Calculated properties

1. a free-standing (001) film of 6 cation layers cut from monoclinic (P21/c) Hf0.5Zr0.5O2, Hf and Zr in alternate planes, 2×1 cell, bare, doped with 1 Be for Hf and 1 O vacancy per 53 Å² cell, dopants in the second cation layer at the face with the lower vacuum level before doping: r²SCAN+rVV10 (remark: not checked against measurements) E_sol per Be (wurtzite BeO → monoclinic HfO2) 1.723 eV per Be, doping-induced shift in the vacuum-level offset (high-E_vac side minus low-E_vac side, as assigned before doping) -0.50 eV
2. slab model of the orthorhombic Pca21 ZrO2 (001) surface (free-standing, 6 cation layers), c as the polar axis, (1×2) cell, adsorbates: 2 OH⁻ (positive face) and 2 H⁺ (negative face), defects per 53 Å² cell: 1 Be_Zr and 1 V_O, dopant site: outermost cation layer at the negative polar face: one-shot HSE06 on r²SCAN+rVV10 orbitals and geometries (remark: not checked against measurements) E_sol per Be (wurtzite BeO → monoclinic ZrO2) -0.065 eV per Be